First-principles data

## SiGe (Ge content 84.375%)/SiGe (Ge content 21.875%) interface grown on Si₀.₇₅Ge₀.₂₅(001)
HSE06 with spin–orbit coupling results
conduction band offset of Si₀.₇₈₁₂₅Ge₀.₂₁₈₇₅ with respect to Si₀.₁₅₆₂₅Ge₀.₈₄₃₇₅: -0.292 eV
valence band offset of Si₀.₁₅₆₂₅Ge₀.₈₄₃₇₅ with respect to Si₀.₇₈₁₂₅Ge₀.₂₁₈₇₅: 0.642 eV
computed Eg(Si₀.₁₅₆₂₅Ge₀.₈₄₃₇₅): 0.673 eV
computed Eg(Si₀.₇₈₁₂₅Ge₀.₂₁₈₇₅): 1.02 eV

## InGaAs (In content 93.75%)/In₀.₅Al₀.₂₅Ga₀.₂₅As interface grown on In₀.₆₂₅Al₀.₃₇₅As(001)
HSE06 with spin–orbit coupling results
conduction band offset of In₀.₅Al₀.₂₅Ga₀.₂₅As with respect to In₀.₉₃₇₅Ga₀.₀₆₂₅As: 0.392 eV
valence band offset of In₀.₉₃₇₅Ga₀.₀₆₂₅As with respect to In₀.₅Al₀.₂₅Ga₀.₂₅As: 0.198 eV
computed Eg(In₀.₉₃₇₅Ga₀.₀₆₂₅As): 0.341 eV
computed Eg(In₀.₅Al₀.₂₅Ga₀.₂₅As): 0.932 eV

## In₀.₅Al₀.₀₆₂₅Ga₀.₄₃₇₅As/In₀.₁₂₅Al₀.₆₂₅Ga₀.₂₅As₀.₄₃₇₅Sb₀.₅₆₂₅ interface grown on InP(001)
HSE06 with spin–orbit coupling results
conduction band offset of In₀.₁₂₅Al₀.₆₂₅Ga₀.₂₅As₀.₄₃₇₅Sb₀.₅₆₂₅ with respect to In₀.₅Al₀.₀₆₂₅Ga₀.₄₃₇₅As: 0.959 eV
valence band offset of In₀.₅Al₀.₀₆₂₅Ga₀.₄₃₇₅As with respect to In₀.₁₂₅Al₀.₆₂₅Ga₀.₂₅As₀.₄₃₇₅Sb₀.₅₆₂₅: -0.293 eV
computed Eg(In₀.₅Al₀.₀₆₂₅Ga₀.₄₃₇₅As): 0.742 eV
computed Eg(In₀.₁₂₅Al₀.₆₂₅Ga₀.₂₅As₀.₄₃₇₅Sb₀.₅₆₂₅): 1.41 eV

## In0.25Ga0.75Sb/Al0.75Ga0.25Sb on GaSb(001)
HSE06 with spin–orbit coupling results
conduction band offset of Al₀.₇₅Ga₀.₂₅Sb with respect to In₀.₂₅Ga₀.₇₅Sb: 0.548 eV
valence band offset of In₀.₂₅Ga₀.₇₅Sb with respect to Al₀.₇₅Ga₀.₂₅Sb: 0.403 eV
computed Eg(In₀.₂₅Ga₀.₇₅Sb): 0.400 eV
computed Eg(Al₀.₇₅Ga₀.₂₅Sb): 1.35 eV

## GaAsSb (Sb content 81.25%)/aluminum arsenide interface grown on Al₀.₅Ga₀.₅As₀.₆₈₇₅Sb₀.₃₁₂₅(110)
HSE06 with spin–orbit coupling results
conduction band offset of AlAs with respect to GaAs₀.₁₈₇₅Sb₀.₈₁₂₅: 0.0781 eV
valence band offset of GaAs₀.₁₈₇₅Sb₀.₈₁₂₅ with respect to AlAs: 1.31 eV
computed Eg(GaAs₀.₁₈₇₅Sb₀.₈₁₂₅): 0.487 eV
computed Eg(AlAs): 1.87 eV

## InGaAs (In content 50%)/In₀.₁₈₇₅Al₀.₇₅Ga₀.₀₆₂₅As₀.₆₂₅Sb₀.₃₇₅ interface grown on InP(001)
HSE06 with spin–orbit coupling results
conduction band offset of In₀.₁₈₇₅Al₀.₇₅Ga₀.₀₆₂₅As₀.₆₂₅Sb₀.₃₇₅ with respect to In₀.₅Ga₀.₅As: 0.962 eV
valence band offset of In₀.₅Ga₀.₅As with respect to In₀.₁₈₇₅Al₀.₇₅Ga₀.₀₆₂₅As₀.₆₂₅Sb₀.₃₇₅: -0.0448 eV
computed Eg(In₀.₅Ga₀.₅As): 0.652 eV
computed Eg(In₀.₁₈₇₅Al₀.₇₅Ga₀.₀₆₂₅As₀.₆₂₅Sb₀.₃₇₅): 1.57 eV

## Al0.1875Ga0.8125N/Al0.75Ga0.25N on Al0.75Ga0.25N(0001)
HSE06 with spin–orbit coupling results
conduction band offset of Al₀.₇₅Ga₀.₂₅N with respect to Al₀.₁₈₇₅Ga₀.₈₁₂₅N: 0.729 eV
computed Eg(Al₀.₁₈₇₅Ga₀.₈₁₂₅N): 3.68 eV
computed Eg(Al₀.₇₅Ga₀.₂₅N): 4.92 eV

## InGaAs (In content 87.5%)/In₀.₄₃₇₅Al₀.₅₆₂₅As₀.₈₇₅Sb₀.₁₂₅ interface grown on GaSb(001)
HSE06 with spin–orbit coupling results
conduction band offset of In₀.₄₃₇₅Al₀.₅₆₂₅As₀.₈₇₅Sb₀.₁₂₅ with respect to In₀.₈₇₅Ga₀.₁₂₅As: 0.675 eV
valence band offset of In₀.₈₇₅Ga₀.₁₂₅As with respect to In₀.₄₃₇₅Al₀.₅₆₂₅As₀.₈₇₅Sb₀.₁₂₅: 0.0448 eV
computed Eg(In₀.₈₇₅Ga₀.₁₂₅As): 0.218 eV
computed Eg(In₀.₄₃₇₅Al₀.₅₆₂₅As₀.₈₇₅Sb₀.₁₂₅): 0.938 eV